First-principles data

With r2SCAN+rVV10, we obtain for Ru on the Fe site (Ru_{Fe}) in Mg₂FeTaO₆ (space group R3) (1 of 4 replaced) (remark: not the ground state; doubtful: it includes the strain energy of another functional's geometry) a substitution energy of 2.34 eV.
With r2SCAN+D3(BJ), we obtain for a Mg₂LaAu₄Zn(101̄0) slab (space group R3̄m) (film thickness 5.2 Å) a density of states within about 0.2 eV of the Fermi level of 0.489 states/eV per atom.
Calculations on Li₂NbO₃ (space group C2/m) with GGA-PBEsol yield a lowest optical phonon at the zone centre (negative if imaginary) of 129.4 cm⁻¹.
With vdW-DF-cx, we obtain for Ge on the As site (Ge_{As}) (site 2 of 3) in Sr₂MgCu₃As₄ (space group P4̄m2) (1 of 16 replaced) a density of states within about 0.4 eV of the Fermi level of 0.185 states/eV per atom.
With r²SCAN, we obtain for Ba₂Au₅Sb₂As (space group P4̄m2) a computed band gap of 0.00 eV.
Calculations on Mg on the Pt site (Mg_{Pt}) in VPt₃ (space group Pm3̄m) (doped with 16.7% magnesium) with GGA-PBEsol yield a density of states within about 0.4 eV of the Fermi level of 0.933 states/eV per atom, a spin polarisation near the Fermi level of 71.42 %, a net spin moment of the cell of 4.03 μB and a largest spin moment on one atom of 1.831 μB.
With LDA, we obtain for the (10-10) surface of Zr3PtPd2Zn3 (space group P-62m) (18.5 Å film) a density of states within about 0.2 eV of the Fermi level of 0.787 states/eV per atom.
With r2SCAN+D3(BJ)-ATM, we obtain for a neutral As vacancy (V_{As}) (next to 1 Al and 3 Ga) in Ga₂AlAs₃ (space group P2₁) (supercell of 72 atoms) a computed widest gap near the Fermi level of 0.483 eV and a computed gap between filled and empty levels of 0.000 eV.